Simulation summary

Within HSE06 hybrid DFT, a Mg substitutional on Si neighboring a P substitutional on Si in alpha-quartz SiO2 [P3221] (remark: the host may rearrange around Mg_Si–P_Si(+1)) is found to have a transition level above valence band (+1/0) of 1.28 eV and a transition level below conduction band (+1/0) of 6.50 eV.

The (110) surface of RhSbO4 [I41md] (ending in 2 O over RhSb) was studied in r2SCAN meta-GGA, where its tensile surface stress averaged over directions equals 1.7 N/m.